Computed values

formation of the NbCl4(C2H4)⁺/Cl⁻ ion pair in electron collisions with free NbCl5(C2H4) molecules by PBE0-D3(BJ)//ωB97X-D3(BJ) (remark: not checked against measurements) -> thermochemical threshold energy at 0 K 6.90 eV
gas-phase dissociative ionization e⁻ + CrCp(CO)(NO) → Cr(CO)(NO)⁺ + Cp + 2 e⁻ by PBE0-D3(BJ)//ωB97X-D3(BJ) (remark: not checked against measurements) -> thermochemical threshold energy at 0 K 10.82 eV
gas-phase dissociative ionization e⁻ + MoEtCl4 → MoEtCl3 + Cl⁺ + 2 e⁻ by CCSD(T)//ωB97X-D3(BJ) (remark: not checked against measurements; some of this molecule's thresholds have a large triples correction) -> thermochemical threshold energy at 0 K 15.10 eV
dissociation of an isolated TaCl4Br molecule into TaCl4 and Br⁻ upon capture of a free electron by CCSD(T)//ωB97X-D3(BJ) (remark: not checked against measurements) -> thermochemical threshold energy at 0 K -0.35 eV